Calculated properties

According to SevenNet-0 (machine-learned potential), Bi2Ag3CuO6 (#7) (remark: doubtful: the cell and its end members may not have kept one structure) has an energy of mixing from Ag2BiO3 and Cu2BiO3 in the Pc structure of 20.86 meV/atom.